Simulation summary

- Pb4S3Se (Cmmm), +1.5% biaxial strain in the (001) plane: DFT-PBE E_strain 3.643 meV per atom, average in-plane stress (σxx + σyy)/2 (tensile > 0) 1.369 GPa
- NiGdSb (No. 216): PET-OMat-S (machine-learned potential) compression modulus 86 GPa
- FeTeS (No. 31), [001], [100] shear strain component = +2.25%: DFT-PBE E_strain 1.830 meV per atom, τ 1.469 GPa
- ordered Sn0.25Ge0.5Si0.25 (No. 8), ordered, space group R3m, 25% unlike pairs: DFT (LDA) average volume per atom 23.9 A^3/atom
- ZrHf3S5Se3 (No. 6): PBE+D3(BJ) average volume per atom 22.6 A^3/atom
- B3NPAs (No. 156): DFT-PBE formation enthalpy -0.03 eV/atom
- CrGaO3 (No. 161), keeping the InCrO3 lattice: DFT-PBE average distance from each atom to its closest neighbor 2.028 Å, average Ga-site bond length (6 nearest neighbors) 2.115 Å
- ordered Ga0.5Al0.5P (No. 156): SevenNet-0 (machine-learned potential) average volume per atom 20.9 A^3/atom
- MoWS2Se2 (No. 156), (0001)-plane biaxial strain: -1%: PBE+D3(BJ) wavenumber of the lowest-lying optical phonon at the Brillouin zone centre (negative if imaginary) 19.50 cm-1
- ordered Sn1.5Ge1.5N4 (No. 146): PET-OMat-S (machine-learned potential) C44 51.66 GPa
- MgTaNbO6 (P-421m), -2.4% uniaxial strain along [001], other dimensions held: DFT-PBEsol wavenumber of the lowest-lying optical phonon at the Brillouin zone centre (negative if imaginary) -39.24 cm-1, ⟨ε∞⟩ 5.504, mean long-wavelength refractive index 2.346, extraordinary minus ordinary refractive index 0.094
- ordered Cd0.2Zn0.8S (No. 119), keeping the CdZn4Se5 lattice: DFT (r2SCAN) hole conductivity effective mass (directional harmonic mean) 0.383 m₀
- AlGa3InP5 (No. 160): DFT-PBEsol (remark: doubtful) ⟨ε∞⟩ 10.24, mean long-wavelength refractive index 3.200
- CdI2-type MgBr2 (P-3m1): HSE06@PBE theoretical lowest direct band-gap energy E_dir 5.553 eV [observed: band gap 8.2 eV]
- Fe4Ho4Si7 (No. 139): DFT-PBE average volume per atom 15.7 A^3/atom
- β1-ZnNi, (001)-plane biaxial strain: +2%: PET-MAD-S 1.6 (machine-learned potential) wavenumber of the lowest-lying optical phonon at the Brillouin zone centre (negative if imaginary) 234.2 cm-1
- tetragonal strontium carbide (No. 139), under uniaxial strain of +3% in the [110] direction, other dimensions fixed: PBEsol+D4 wavenumber of the lowest-lying optical phonon at the Brillouin zone centre (negative if imaginary) 155.2 cm-1
- Mo3TiS8 (No. 187), (0001)-plane biaxial strain: -1%: PBE+D3(BJ) average volume per atom 17.2 A^3/atom
- InSc4YN6 (No. 38), (001)-plane biaxial strain: +2.4%: MACE-MPA-0 (machine-learned potential) E_strain 9.131 meV per atom, average in-plane stress (σxx + σyy)/2 (tensile > 0) 4.112 GPa
- ordered Hf0.25Ti0.75N (No. 221): vdW-DF-C09 density of states N(E) averaged over approximately EF ± 0.2 eV 0.408 states/eV per atom
- PtSn3Se8 (No. 164): r²SCAN+rVV10 theoretical lowest direct band-gap energy E_dir 1.230 eV
- wurtzite aluminum nitride (No. 186), (10-10)-plane biaxial strain: +0.5%: MS2 hole conductivity effective mass (directional harmonic mean) 0.645 m₀
- Hf3GeO8 (No. 25): SevenNet-l3i5 (machine-learned potential) formation enthalpy -2.94 eV/atom
- InRuZrMg (No. 99), uniaxial strain ∥ [110]: -1.5%: DFT-PBE density of states N(E) averaged over approximately EF ± 0.2 eV 0.529 states/eV per atom, average band velocity magnitude at EF 4.144 10⁵ m/s